Calculated properties

With rev-vdW-DF2, we obtain for Sc(acac)3 adsorbed on Al/Sc-terminated Al3Sc(111) (acac: acetylacetonate) a nearest-neighbour Sc_ads–Al_surf distance of 3.10 angstrom, a nearest-neighbour C_ads–Sc_surf distance of 2.43 angstrom, a nearest-neighbour O_ads–Al_surf distance of 1.87 angstrom, a nearest-neighbour C_ads–Al_surf distance of 2.18 angstrom, a nearest-neighbour O_ads–Sc_surf distance of 2.17 angstrom and a d_max(C-C) within the adsorbate of 1.53 angstrom.